Calculated properties

Within PBEsol on HSE06 geometries, a scandium dopant on a magnesium site (Sc$_{\mathrm{Mg}}$) in magnesium monoxide (MgO) (charge 0, spin 1/2, about D4h symmetry, nucleus: Mg with 6 O at 2.10 to 2.11 Å, 2.98 Å from the atom with the most spin, mean of 4 alike) (remark: not a gapped ground state in this method) is found to have a ²⁵Mg quadrupolar coupling constant C$_{Q}$ of 1.16 MHz and a Voronoi atomic spin population ρ of 0.010 electrons.